Simulation summary

[r²SCAN+rVV10] Ge(100)-(2×1), with one SH and one H on each dimer, and every SH on the same side of the row, surface S atom (bonded to Ge, and to Si of the adsorbate; accepting an H bond from S; 0.1 Å below the adsorbate-free surface's top heavy atom) beside the adsorbed product of the step S-H* + SiMe3(NMe2) → S-SiMe3* + HNMe2, coverage 0.78 per nm² (remark: the product may have lower forms): d(S–Ge) = 2.25 Å, S–Si bond length to the adsorbate = 2.17 Å, hydrogen-bond distance to the H of the donor S–H group = 2.65 Å